First-principles data

According to r2SCAN+rVV10 with HSE06 band edges, a film of zinc orthostannate (001) [spinel (100)] on indium nitride (11-20) has a barrier height for holes going from Zn2SnO4 to InN of -0.497 eV and a barrier height for electrons going from InN to Zn2SnO4 of 1.63 eV.
At the r2SCAN+rVV10 with HSE06 band edges level, F-43m GaAs(111)A on P21/m Zn3Mo2O9(001), fit 2 shows a barrier height for holes going from GaAs to Zn3Mo2O9 of 3.06 eV and a barrier height for electrons going from Zn3Mo2O9 to GaAs of -0.0385 eV.
At the r2SCAN+rVV10 level, barium zirconate (100) covered by PtSn(10-10) shows a minimum atom–atom distance between film and substrate of 2.23 Å and an interfacial dipole of 1.35 eV.
According to r2SCAN+rVV10, sodium iodide (100) covered by dihafnium silicide (001) has a minimum atom–atom distance between film and substrate of 3.11 Å and an interfacial dipole of 2.29 eV.
According to r2SCAN+rVV10, Fm-3m NaF(100) on P-3m1 MgO2H2(0001), fit 2 has an ideal work of separation of 0.434 J/m^2, a minimum atom–atom distance between film and substrate of 1.76 Å and an interfacial dipole of 0.655 eV.
At the DFT (r2SCAN) level, Ta4Sr3O12 in Im-3, no. 204 shows an elastic shear modulus of 111 GPa and a Young's modulus of elasticity of 280 GPa.
At the HSE06 + spin-orbit coupling level, Al0.875Ga0.125N/aluminum nitride on a (0001) AlN substrate shows a barrier height for electrons going from Al0.875Ga0.125N to AlN of 0.272 eV, a calculated energy gap of Al0.875Ga0.125N of 5.33 eV and a calculated energy gap of AlN of 5.64 eV.
At the r2SCAN+rVV10 with HSE06 band edges level, silver(110) on zinc aluminate (110) (remark: this method failed a lab check: a barrier's change between two metals on one substrate) shows an electron barrier height of 2.02 eV and a hole barrier height of 4.01 eV.
At the an estimate of the branch point (r2SCAN+rVV10) level, InTlCl2 in P4/mmm, no. 123 shows a charge neutrality level (CNL) measured from the top of the valence band of 0.88 eV.
According to r2SCAN+rVV10 with HSE06 band edges, P42/mnm GeO2(100) on Immm CsO(010) has a barrier height for holes going from GeO2 to CsO of -3.07 eV and a barrier height for electrons going from CsO to GeO2 of -2.55 eV.
At the r2SCAN+rVV10 level, calcium fluoride (111) covered by SrSn(010) (remark: this method failed a lab check: work of separation) shows an ideal work of separation of 0.438 J/m^2.
According to DFT (r2SCAN), the nickel monosilicide–germanium(111) interface has an interfacial energy of 0.978 J/m^2.
According to r2SCAN+rVV10 with HSE06 band edges, a film of rubidium hexachlorostannate (100) on potassium tetrachloropalladate(II) (001) has a barrier height for holes going from Rb2SnCl6 to K2PdCl4 of -1.14 eV and a barrier height for electrons going from K2PdCl4 to Rb2SnCl6 of -0.417 eV.
At the r2SCAN+rVV10 with HSE06 band edges level, a film of SrAu2O4(100) on LiRhO2(0001) shows a barrier height for holes going from SrAu2O4 to LiRhO2 of -0.399 eV and a barrier height for electrons going from LiRhO2 to SrAu2O4 of -0.653 eV.
According to r2SCAN+rVV10, P63/mmc Co(0001) on P-3c1 Mg4Nb2O9(0001) has a minimum atom–atom distance between film and substrate of 2.76 Å and an interfacial dipole of 1.18 eV.
According to r2SCAN+rVV10, indium nitride (0001)B covered by platinum(111), fit 2 has a minimum atom–atom distance between film and substrate of 2.07 Å and an interfacial dipole of 0.373 eV.
At the r2SCAN+rVV10 level, cubic zinc sulfide (110) covered by barium fluoride (111) shows an ideal work of separation of 0.509 J/m^2, a minimum atom–atom distance between film and substrate of 2.02 Å and an interfacial dipole of -1.41 eV.
At the r2SCAN+rVV10 level, hafnium silicate (100) covered by platinum(001) (remark: this method failed a lab check: a work of adhesion's change between two substrates) shows an ideal work of separation of 1.08 J/m^2, an interfacial work of adhesion (bounded above by 2γ of the metal) of 1.08 J/m^2 and a θc of 125 °.
According to DFT (r2SCAN), Ti2PtBe2 in P4/mbm has a heat of formation of -0.6 eV atom⁻¹.
According to r2SCAN+rVV10 with HSE06 band edges, silver(111) on Ba3Nb2O8(0001) (remark: this method failed a lab check: a barrier's change between two metals on one substrate) has an electron barrier height of 3.77 eV and a hole barrier height of 2.42 eV.
According to r2SCAN+rVV10, P63/mmc MnSb(10-10) on Fm-3m MgO(100) (remark: this method failed a lab check: work of separation) has an ideal work of separation of 0.339 J/m^2.
According to r2SCAN+rVV10, a bilayer with molybdenum diselenide on top of zirconium disulfide has a binding energy between the layers of 15.5 meV/Å^2, an interlayer separation of 3.43 Å and an interfacial dipole of -0.0956 eV.
According to DFT (r2SCAN), AuCu/silica (remark: a learned potential made the glass) has an effective metal work function of 4.50 eV, a Φm of the separated electrode of 4.75 eV and a W_sep (unrelaxed) of 0.181 J/m^2.
At the r2SCAN+rVV10 level, Pnma YF3(101) on P63mc CdSe(11-20) shows an ideal work of separation of 0.323 J/m^2, a minimum atom–atom distance between film and substrate of 2.40 Å and an interfacial dipole of -0.262 eV.